Simulation summary

According to r²SCAN, Mn5Si3-type Y5Si3 (10-10) (Y-terminated, with Y and Si beneath and, on the other side, YSi-terminated, with Y beneath) has an average surface formation energy of 1.39 J/m2 and an average isotropic surface stress (positive = tensile) of 0.9 N/m.
According to r²SCAN, Ir2CaP2 (0001) (P3221) (P-terminated, with CaIr beneath and, on the other side, Ir-terminated, with P beneath) has an average surface formation energy of 1.56 J/m2 and an average isotropic surface stress (positive = tensile) of 0.7 N/m.
According to r²SCAN, SnTiO4 (110) (Cmmm) (O-terminated, with Ti beneath and, on the other side, O-terminated, with Sn beneath) has an average surface formation energy of 1.22 J/m2 and an average isotropic surface stress (positive = tensile) of 1.1 N/m.
At the r²SCAN level, Mg2Ge2As3P (110) (C2) (terminated by a half-occupied layer of As, with Mg beneath) shows an average surface formation energy of 0.80 J/m2, an E_CBM − ESS (lowest unoccupied surface state) of 0.47 eV and an average isotropic surface stress (positive = tensile) of 2.2 N/m.
According to r²SCAN, the (211) surface of W7Mo (Im-3m) (ending in W3Mo over 4 W and, on the other side, ending in 4 W over W3Mo) has an average surface formation energy of 3.65 J/m2 and an average isotropic surface stress (positive = tensile) of 2.9 N/m.
At the r²SCAN level, Cu2Sc (101) (I4/mmm) (terminated by a half-occupied layer of Cu, with Sc beneath and, on the other side, terminated by a half-occupied layer of Cu, with Cu beneath) shows an average surface formation energy of 1.90 J/m2 and an average isotropic surface stress (positive = tensile) of 0.9 N/m.
At the r²SCAN level, ZrSb (021) (Cmcm) (Zr-terminated, with Sb and 2 Zr beneath and, on the other side, Sb-terminated, with Sb beneath) shows an average surface formation energy of 1.26 J/m2 and an average isotropic surface stress (positive = tensile) of 0.9 N/m.
At the r²SCAN level, AgNi4Zr (100) (F-43m) (terminated by 2 Ni, with Zr beneath and, on the other side, Ag-terminated, with 2 Ni beneath) shows an average surface formation energy of 2.38 J/m2 and an average isotropic surface stress (positive = tensile) of 2.1 N/m.
According to r²SCAN, InCuPt2 (100) (P4/mmm) (PtCu-terminated, with PtIn beneath and, on the other side, PtIn-terminated, with PtCu beneath) has an average surface formation energy of 1.67 J/m2 and an average isotropic surface stress (positive = tensile) of 2.1 N/m.
According to r²SCAN, Ga2Co3Mn3 (001) (Pmmm) (MnCo-terminated, with MnGa beneath and, on the other side, MnGa-terminated, with 2 Co beneath) has an average surface formation energy of 1.76 J/m2 and an average isotropic surface stress (positive = tensile) of 1.8 N/m.
According to r²SCAN, ordered Mg0.25Cd0.75O (210) (P-43m) (terminated by a half-occupied layer of Cd, with O, Mg (out of MgCd) and O beneath and, on the other side, terminated by Cd (out of MgCd), with O, a half-occupied layer of Cd and O beneath) has an average surface formation energy of 1.34 J/m2, an energy of filled surface states above the top of the valence band of 0.22 eV and an average isotropic surface stress (positive = tensile) of -0.5 N/m.
At the r²SCAN level, GaHf3N (001) (Cmcm) (HfGa-terminated, with Hf beneath and, on the other side, Hf-terminated, with N beneath) shows an average surface formation energy of 2.20 J/m2 and an average isotropic surface stress (positive = tensile) of 3.4 N/m.
At the r²SCAN level, the (001) surface of Zr4AlC2 (Cmcm) (ending in Zr over C and, on the other side, ending in ZrAl over Zr) shows an average surface formation energy of 1.87 J/m2 and an average isotropic surface stress (positive = tensile) of 2.8 N/m.
At the r²SCAN level, Ta2P (110) (Pnnm) (Ta2P-terminated, with Ta beneath and, on the other side, P-terminated, with Ta beneath) shows an average surface formation energy of 2.44 J/m2 and an average isotropic surface stress (positive = tensile) of 2.2 N/m.
According to r²SCAN, the (110) surface of LaY7O12 (C2/c) (ending in YO2 over O and, on the other side, ending in YO2 over Y2O2, YO2 and O) has an average surface formation energy of 1.22 J/m2, an energy of filled surface states above the top of the valence band of 0.24 eV, an E_CBM − ESS (lowest unoccupied surface state) of 0.87 eV and an average isotropic surface stress (positive = tensile) of 0.5 N/m.
According to r2SCAN+rVV10, Bi4La8SbTe3 (01-12) (R-3m) (La4Bi2SbTe-terminated, with La4Bi2Te2 beneath and, on the other side, La4Bi2Te2-terminated, with La4Bi2SbTe beneath) has an average surface formation energy of 0.63 J/m2 and an average isotropic surface stress (positive = tensile) of 0.9 N/m.
According to r²SCAN, the (101) surface of MgIn2Sn (P4mm) (ending in Sn over Mg and, on the other side, ending in In over In and Mg) has an average surface formation energy of 0.44 J/m2 and an average isotropic surface stress (positive = tensile) of 0.7 N/m.
According to r²SCAN, the (10-11) surface of Pd3B (P6322) (ending in Pd over Pd and B and, on the other side, ending in Pd over Pd and Pd) has an average surface formation energy of 1.60 J/m2 and an average isotropic surface stress (positive = tensile) of 1.4 N/m.
At the r²SCAN level, ordered Hf0.5Zr0.5O2 (001) (I41md) (terminated by 2 O, with HfZr beneath) shows an average surface formation energy of 1.43 J/m2, an energy of filled surface states above the top of the valence band of 0.70 eV, an E_CBM − ESS (lowest unoccupied surface state) of 0.12 eV and an average isotropic surface stress (positive = tensile) of 2.5 N/m.
According to r²SCAN, Sc8As4S3 (001) (C2/m) (Sc4As3-terminated, with Sc4AsS3 beneath and, on the other side, Sc4AsS3-terminated, with Sc4As3 beneath) has an average surface formation energy of 0.69 J/m2 and an average isotropic surface stress (positive = tensile) of 1.7 N/m.
At the r²SCAN level, Ni2La3P2N3 (001) (I4/mmm) (N-terminated, with La beneath and, on the other side, LaN-terminated, with N beneath) shows an average surface formation energy of 0.89 J/m2 and an average isotropic surface stress (positive = tensile) of 2.3 N/m.
At the r²SCAN level, HgMgSi2As4 (001) (I-4) (terminated by a half-occupied layer of As, with HgSi beneath and, on the other side, terminated by a half-occupied layer of As, with MgSi beneath) shows an average surface formation energy of 0.87 J/m2, an energy of filled surface states above the top of the valence band of 0.23 eV, an E_CBM − ESS (lowest unoccupied surface state) of 0.13 eV and an average isotropic surface stress (positive = tensile) of 1.2 N/m.
At the r²SCAN level, the (100) surface of CaCu (P21/m) (ending in CaCu over CaCu and, on the other side, ending in Ca over Cu and Ca) shows an average surface formation energy of 0.64 J/m2 and an average isotropic surface stress (positive = tensile) of 0.5 N/m.
At the r²SCAN level, CuZr2Sb3 (101) (P-4m2) (Sb-terminated, with Cu beneath and, on the other side, Sb-terminated, with Sb and Zr beneath) shows an average surface formation energy of 1.15 J/m2 and an average isotropic surface stress (positive = tensile) of 0.7 N/m.